With LAK + Landauer transport, we obtain for oxygen interstitial at the 40.5° asymmetric Σ23 grain boundary (5 -14 3)/(-5 -13 6) in body-centered cubic molybdenum (site ranked 73 of 86 from the most stable by a learned potential, 0.66 solute atoms per nm²) (remark: the same calculation in r2SCAN missed its lab check on pure metals' clean boundaries; it moved off that site as it relaxed) a specific resistance added to the clean boundary's of 0.093 fΩ m², a specific resistance of 1.07 fΩ m², a mean electron reflection probability (incident from the (5 -14 3) grain) of 56.0 %, a mean electron reflection probability (incident from the (-5 -13 6) grain) of 55.2 % and a Landauer conductance per area of 0.5206 ×10¹⁵ S/m². With PBEsol + Landauer transport, we obtain for Mn at the Σ7 (111) twist grain boundary in fcc Cu (substituting for Cu, 2.58 solute atoms per nm²) (remark: the same calculation in r2SCAN missed its lab check on pure metals' clean boundaries; the solute changed the boundary's structure; the functionals differ widely on the added resistance; what a magnetic solute adds depends strongly on the functional; may not be converged) a specific resistance added to the clean boundary's of 0.099 fΩ m², a specific resistance of 0.205 fΩ m², a mean electron reflection probability of 18.6 % and a Landauer conductance per area of 0.9072 ×10¹⁵ S/m². With PBEsol + Landauer transport, we obtain for W at the (10-13)[1-210] symmetric tilt grain boundary in hcp Ru (substituting for Ru, 2.25 solute atoms per nm²) (remark: the same calculation in r2SCAN missed its lab check on pure metals' clean boundaries; may not be converged) a specific resistance added to the clean boundary's of 0.058 fΩ m², a specific resistance of 0.378 fΩ m², a mean electron reflection probability of 39.8 % and a Landauer conductance per area of 1.052 ×10¹⁵ S/m².